DFT results

- CaCdBr2 [R-3m]: HISS theoretical smallest direct gap 2.505 eV